Simulation summary

* L12 Ag$_{3}$In: HSE06 hybrid DFT E$_{form}$ -0.07 eV/atom
* TiMoRu$_{2}$ (Cmcm): DFT-LDA (remark: doubtful: it includes the strain energy of another functional's geometry) E$_{form}$ -0.29 eV/atom
* NbHfB$_{2}$ (Amm2): RPA@r2SCAN E$_{form}$ -0.79 eV/atom
* Mg$_{2}$RuGa$_{3}$ (R$\bar{3}$m): SevenNet-0 (machine-learned potential) E$_{form}$ -0.35 eV/atom
* Li$_{2}$TlPO$_{4}$ (I$\bar{4}$2m): RPA@r2SCAN E$_{form}$ -2.17 eV/atom
* TiAuAl (P$\bar{6}$m2): BEEF-vdW E$_{form}$ -0.40 eV/atom
* Mg2BeHgZn2TeS5 (P1): DFT-LDA (remark: doubtful: it includes the strain energy of another functional's geometry) E$_{form}$ -0.92 eV/atom
* Ca$_{2}$TiPbO$_{6}$ (Fm$\bar{3}$m): mBEEF E$_{form}$ -2.51 eV/atom
* Hf$_{2}$CSi (P6$_{3}$/mmc): revTPSS (remark: doubtful: it includes the strain energy of another functional's geometry) E$_{form}$ -0.93 eV/atom
* CsLi$_{2}$SbBr$_{6}$ (R$\bar{3}$): r2SCAN+D3(BJ) E$_{form}$ -1.55 eV/atom
* LaSn$_{3}$P$_{4}$ (Pm$\bar{3}$m): DFT-LDA E$_{form}$ -0.32 eV/atom
* In$_{2}$SnS (I$\bar{4}$2d): PBEsol+D3 E$_{form}$ -0.23 eV/atom
* BaMgS$_{2}$O$_{8}$ (R$\bar{3}$): r2SCAN+D3(BJ)-ATM (remark: doubtful: it includes the strain energy of another functional's geometry) E$_{form}$ -2.34 eV/atom
* In$_{7}$AlP$_{8}$ (F$\bar{4}$3m): SCAN (remark: doubtful: it includes the strain energy of another functional's geometry) E$_{form}$ -0.39 eV/atom
* LiHfIrGe (F-43m): LAK (remark: doubtful: it includes the strain energy of another functional's geometry) E$_{form}$ -0.82 eV/atom
* Ni$_{5}$PtCu$_{4}$Ga$_{2}$ (C2/m): DFT (PBEsol) E$_{form}$ -0.20 eV/atom